Simulation summary

| crystal | space group | theory | electron mass within layers [m_e] | electron density of states mass [m_e] | effective density of conduction states at 300 K [per cm³] | distance to the next conduction band [eV] | hole mass [m_e] | hole mass within layers [m_e] |
|---|---|---|---|---|---|---|---|---|
| Ga$_{2}$Cd$_{3}$Cl$_{8}$ | C2/m | r2SCAN+rVV10 | 0.62 | 0.70 | 1.5e+19 | 0.51 | 1.8 | 2.1 |
| diphosphorus triselenide | P2$_{1}$/c | r2SCAN+rVV10 | 1.5 | 3.1 | 1.4e+20 | 0.00 | 1.6 | 1.3 |
| Cd$_{2}$CaBr$_{6}$ | C2/m | r2SCAN+rVV10 | 0.35 | 0.35 | 5.3e+18 | 0.82 | 1.7 | 2.3 |
| CsC3N3Se3 | C2/c | r2SCAN+rVV10 | 0.45 | 7.9 | 5.6e+20 | 0.00 | 2.8 | 1.9 |